First-principles data

* cubic perovskite F3MgRb: DFT (r2SCAN) Pugh's ratio B/G 1.54, vl 5.88 km s⁻¹, transverse sound velocity 3.46 km s⁻¹, mean sound velocity vm 3.84 km s⁻¹, TD 481 K, lower limit of lattice thermal conductivity 1.3 W m-1 K-1
* orthorhombic NPdV2 (space group Pmmn): DFT (r2SCAN) (remark: metallic, and in good metals electrons carry most of the heat) Pugh's ratio B/G 2.14, vl 6.54 km s⁻¹, transverse sound velocity 3.51 km s⁻¹, mean sound velocity vm 3.92 km s⁻¹, TD 516 K, lower limit of lattice thermal conductivity 1.5 W m-1 K-1
* cubic FeGa12Tb4 (space group Im-3m): DFT (r2SCAN) (remark: metallic, and in good metals electrons carry most of the heat) Pugh's ratio B/G 1.50, vl 4.41 km s⁻¹, transverse sound velocity 2.62 km s⁻¹, mean sound velocity vm 2.90 km s⁻¹, TD 327 K, lower limit of lattice thermal conductivity 0.77 W m-1 K-1
* triclinic BiFe2O6Sn (space group P1): r2SCAN+U Pugh's ratio B/G 2.65, vl 5.59 km s⁻¹, transverse sound velocity 2.80 km s⁻¹, mean sound velocity vm 3.14 km s⁻¹, TD 405 K, lower limit of lattice thermal conductivity 1.2 W m-1 K-1